Simulation summary

compound & system & theory & remark & shortest Zn–Pt bond length between adsorbate and surface [angstrom] & shortest C–Pt bond length between adsorbate and surface [angstrom] & shortest O–Pt bond length between adsorbate and surface [angstrom] & largest C-C bond length inside the adsorbate [angstrom] & max. Zn-O bond length (adsorbate) [angstrom] & max. C-O bond length (adsorbate) [angstrom] \\
\hline
acetylacetonate species Zn(C2H5)(acac) adsorbed on the (111) face of platinum & acac: acetylacetonate & rev-vdW-DF2 & a bond is so stretched that an adsorbate may be little more than its pieces; a pose with a barely broken bond is lower; some starts fell apart, so it may be short-lived & 2.47 & 2.12 & 2.21 & 1.52 & 2.10 & 1.37 \\